Computed values

At the r2SCAN+rVV10 level, C15H10F3NO2 [P21, monoclinic] shows a mean Bader charge (C) of 0.26 e, a mean Bader charge (H) of 0.08 e, a mean Bader charge (O) of -0.96 e, a mean Bader charge (N) of -0.76 e and a mean Bader charge (F) of -0.67 e.
At the r2SCAN+rVV10 level, BaInPbH [P3m1, trigonal] shows a mean Bader charge (Ba) of 1.31 e, a mean Bader charge (In) of 0.12 e, a mean Bader charge (Pb) of -0.87 e and a mean Bader charge (H) of -0.56 e.
At the r²SCAN level, CaYSi4 [Immm, orthorhombic] shows a mean Bader charge (Ca) of 1.34 e, a mean Bader charge (Y) of 1.63 e and a mean Bader charge (Si) of -0.74 e.
At the r2SCAN+rVV10 level, C8H16N2O6 [P21/c, monoclinic] shows a mean Bader charge (C) of 0.57 e, a mean Bader charge (H) of 0.33 e, a mean Bader charge (O) of -1.27 e and a mean Bader charge (N) of -1.14 e.
According to r2SCAN+rVV10, C4H12Cl4FeP [P63mc] has a mean Bader charge (Fe) of 1.53 e, a mean Bader charge (C) of -0.78 e, a mean Bader charge (P) of 2.88 e, a mean Bader charge (H) of 0.09 e and a mean Bader charge (Cl) of -0.60 e.
According to r2SCAN+rVV10, Gd2ZnSb4 [P-4m2] has a mean Bader charge (Gd) of 1.55 e, a mean Bader charge (Zn) of 0.05 e and a mean Bader charge (Sb) of -0.79 e.
According to r²SCAN, Ti4Fe3Co [Pmmm, orthorhombic] has a mean Bader charge (Ti) of 1.27 e, a mean Bader charge (Fe) of -1.27 e and a mean Bader charge (Co) of -1.28 e.
According to r²SCAN, K3NaRu2O8 [C2/c] has a mean Bader charge (K) of 0.87 e, a mean Bader charge (Na) of 0.90 e, a mean Bader charge (Ru) of 2.07 e and a mean Bader charge (O) of -0.96 e.